formula  space group  system  functional  result
tetragonal TiPt₂Al  P4/mmm, no. 123  -2% (001) biaxial strain  r²SCAN  cell parameter a 2.795 angstrom; unit cell dimension c 7.447 angstrom; theoretical density 13.28 g cm⁻³; mean nearest-neighbour distance 2.669 angstrom; shortest bond length from Al to its first coordination sphere 2.627 angstrom; longest center-to-vertex distance in the Al coordination polyhedron 2.795 angstrom
trigonal SnGe₄Si₇  P3m1, no. 156  +3% (0001) biaxial strain  r²SCAN  cell parameter a 4.076 angstrom; unit cell dimension c 19.27 angstrom; theoretical density 3.628 g cm⁻³; mean nearest-neighbour distance 2.414 angstrom; shortest bond length from Sn to its first coordination sphere 2.561 angstrom; longest center-to-vertex distance in the Sn coordination polyhedron 2.602 angstrom
rhombohedral Ti₇Mo₆  R3̄m, no. 166  +1.5% (0001) biaxial strain  r²SCAN  cell parameter a 5.224 angstrom; unit cell dimension c 27.99 angstrom; theoretical density 6.860 g cm⁻³; mean nearest-neighbour distance 2.665 angstrom; shortest bond length from Ti to its first coordination sphere 2.383 angstrom; longest center-to-vertex distance in the Ti coordination polyhedron 3.253 angstrom
Sc3IrO6  R-3  -  r²SCAN  cell parameter a 8.880 angstrom; unit cell dimension c 10.40 angstrom; theoretical density 5.934 g cm⁻³; mean nearest-neighbour distance 2.068 angstrom